Simulation summary

GaAs, Cr-on-Ga substitution (Cr(Ga)), charge -1, 4 unpaired electrons by r2SCAN (remark: rough, as its electronic state depends on the k-points) → shortest Cr–As distance around Cr (×3) 2.47 angstrom, Cr–As distance (4th nearest As atom) 2.48 angstrom